- Na$_3$LiH$_4$Se$_4$ [P1, triclinic]: r²SCAN+D3(BJ) calculated band gap 3.2 eV
- Sc$_2$Ru$_3$Al [Cmmm, orthorhombic]: HSE12s calculated band gap 0.0 eV
- AgZn$_2$AlSe$_2$S$_2$ [Fmm2, orthorhombic]: evGW0@PBEsol calculated band gap 2.7 eV
- SrPbN$_2$ [I-42d, tetragonal]: GLLB-SC calculated band gap 1.2 eV
- HfAg$_5$ [P4/mmm, tetragonal], (001) in-plane biaxial strain of +2%, no out-of-plane cell relaxation: HSE06 hybrid DFT calculated band gap 0.0 eV
- KSrSb [P4/nmm, tetragonal]: r²SCAN0 calculated band gap 2.7 eV
- NaGdSe$_2$ [R-3m, rhombohedral], biaxially strained by -0.8% in the (0001) plane: HSE06 hybrid DFT calculated band gap 2.3 eV
- BaAl$_2$AgGe [I4mm, tetragonal]: HSE06 hybrid DFT calculated band gap 0.0 eV
- In2Ga2Sb3As [P3m1], +3% biaxial strain in the (0001) plane: DFT (PBEsol) calculated band gap 0.0 eV
- YTi$_3$Al$_8$ [R3m, rhombohedral]: DFT (PBEsol) calculated band gap 0.0 eV
- Sn$_2$TeS$_2$ [C2/m, monoclinic]: optPBE-vdW calculated band gap 0.0 eV
- CaAl$_3$Au$_4$ [P4/mmm, tetragonal]: BEEF-vdW calculated band gap 0.0 eV